compound; system; method; remark; shortest adsorbate-to-substrate O–Rh bond distance [Å]; carbon–hydrogen bond length in the adsorbate [Å]; carbon–oxygen bond length in the adsorbate [Å]; oxygen–hydrogen bond length in the adsorbate [Å]
CH3OH/Rh(211) precovered with hfac at a density of 1.7 nm⁻²; 1.78 nm² cell, hfac: hexafluoroacetylacetonate; rev-vdW-DF2; "the layer has a lower arrangement that the search missed; the search may have missed a lower arrangement of the layer"; 2.15; 1.10; 1.45; 0.99